DFT results

At the r2SCAN meta-GGA level, a chromium dopant on a tungsten site in WTi2SiC4 in P3m1 (1 in every 4 substituted) (remark: doubtful: the average over energy may be far from the value at the Fermi level itself, and can even change the other way) shows an electronic DOS in a window of about ±0.4 eV centered on the Fermi energy of 0.246 states/eV per atom and a spin polarisation near the Fermi level of -7.76 %.

According to r²SCAN+rVV10, a (110)-oriented surface of Ga2GeTe in I-42d (film thickness 4.2 Å) has an electron affinity χ of 3.89 eV.

At the HSE06 hybrid DFT level, a neutral lanthanum-site vacancy in La2MnRh4Ge3 in P-4m2 (30-atom host supercell, chemical potentials taken from the elemental phases) (remark: not the ground state; doubtful: it includes the strain energy of another functional's geometry) shows an energy of formation of 4.34 eV.

According to r2SCAN meta-GGA, Cd3Hg3S2Se4 in P1 has a mixing enthalpy with respect to Cc Cd3SSe2 and Cc Hg3SSe2 of 0.897 meV/atom.

At the vdW-DF-cx level, Nb6NiAu in Pm-3 shows an electronic DOS in a window of about ±0.4 eV centered on the Fermi energy of 1.180 states/eV per atom.

According to r2SCAN meta-GGA, a sheet of Ca2PbI6 in P-31m (3 layers) has a VBM depth below vacuum of 6.67 eV.

According to mBEEF, a (110)-oriented surface of AgP3O8 in C2/m (film thickness 8.2 Å) (remark: doubtful: it includes the strain energy of another functional's geometry) has a surface energy γ of 0.01 J m-2.

At the r2SCAN meta-GGA level, a neutral carbon interstitial defect in Ca2Pt4NiGe3 in P-4m2 (30 atoms/cell) shows an electronic DOS in a window of about ±0.4 eV centered on the Fermi energy of 0.520 states/eV per atom.